Calculated properties

compound; symmetry; functional; result
AlTe; C2/m; r2SCAN+rVV10; "calculated density 4.07 g/cc; energy relative to competing phases 3 meV per atom; atomisation energy per atom 3.56 eV/atom"
Bi3 O11 Ti3 (1 0 0); Pn3̄; r²SCAN; surface energy per unit area 0.7 J/m²
Al2 Cu1 Li1 S4; P4̄m2; HSE06; E_form -1.2 eV/atom
Ba4 Co1 Nb3 O12; R3̄m; r²SCAN; bulk modulus 145 GPa